Computed values

| compound | symmetry | case | functional | remark | result |
|---|---|---|---|---|---|
| Sn4Ge3Pb3 | R3m | - | PET-OMAD-S (machine-learned potential) | - | elastic modulus C44 13.54 GPa; frequency of the highest optical mode at Γ in the computed cell 205.7 cm⁻¹; Poisson's ratio (Voigt–Reuss–Hill average) 0.326; longitudinal sound velocity v_l (polycrystalline) 3.034 km s⁻¹; aggregate shear-wave velocity V_S 1.542 km s⁻¹; Debye temperature derived from elastic moduli 160.6 K |
| GaLi2BO4 | I-4 | - | SCAN+rVV10 | doubtful: it includes the strain energy of another functional's geometry | formation energy per atom -2.5 eV per atom |
| Cr2Mn | Cmcm | +1.6% biaxial strain in the (010) plane, other dimensions held | CHGNet 0.3.0 (machine-learned potential) | without LO-TO splitting | highest optical phonon frequency at Γ 187 cm⁻¹ |
| stannite Cu2HgSiTe4 | I-42m | +1.6% uniaxial strain along [100], other dimensions held | PET-OMat-S (machine-learned potential) | - | frequency of the lowest Γ-point optical mode (negative values denote imaginary frequencies) 32.16 cm⁻¹ |